DFT results

PrSbO$_4$ in P2$_1$/c, #14 by G0W0@r²SCAN (remark: 4f levels left out) -> computed band gap by G0W0 4.60 eV